Calculated properties

At the HSE06 ΔSCF on r2SCAN+rVV10 geometries level, an F atom (bonded to B; one of 2 alike) of intact adsorbed BF3 on HfO2(-111) (monoclinic, fluorinated, F coverage 18.3 nm⁻²) (θ = 0.76 nm⁻²) (remark: its lab check passed, but had no case like this; the surface is metastable, as it has a lower form; a bond of the surface opens) shows a F 1s binding energy (referenced to the vacuum level of the adsorbate-free surface, calibrated to one measured line) of 692.76 eV.